Calculated properties

At the HSE06 on r²SCAN geometries level, a Ga atom (bonded to 5 O; 3.00 Å from the defect) at an O vacancy holding one H (charge -1; as H on metal; the missing O was bonded to 3 Ga; nearest metals Ga at 2.0 Å, Ga at 2.0 Å, Ga at 2.6 Å, Ga at 2.7 Å and Ga at 3.0 Å) in amorphous Ga2O3 (a-Ga2O3) (remark: such values missed their lab check; a learned potential made the glass; metals trap two of the electrons) shows a C_Q(⁷¹Ga) of 16.3 MHz. At the DFT (r2SCAN) level, an O atom (neighbours Zn at 1.85 Å (which has 3 O), Zn at 1.94 Å (4 O), Zn at 1.99 Å (5 O), Zn at 2.48 Å (5 O)) in amorphous oxide of Ga and Zn in the atomic ratio 1:2 (no defects, quench #4) (remark: not checked against measurements; a learned potential made the glass) shows an initial-state oxygen 1s core-electron binding energy minus its mean value in the film without defects of 0.00 eV. According to ωB97M-V/SMD//B3LYP-D4, the aqueous cleavage of the Si-C bond of Si(OH)3-CH3 (a cluster model of a low-k organosilicate) by HF2⁻ (4 further explicit waters, etchant at 1 mol/L, an alternative to the lowest path found, direct path with no adduct) (remark: this method missed its lab check) has an activation free energy at 25 °C (largest rise from the reactants or any earlier minimum) of 159.2 kJ/mol. At the LDA on r²SCAN+rVV10 geometries level, an unsupported ultrathin film of rutile-phase TiO2 (P42/mnm) consisting of 6 cation planes parallel to (110) (p(2×1), clean surfaces, 1 substitutional Sr at Ti sites with 1 O vacancy per 38 Å² cell, dopants in the surface cation layer) (remark: the same calculation in r2SCAN+rVV10 missed its lab check) shows a segregation energy relative to the film centre, negative if favourable of -1.677 eV per Sr.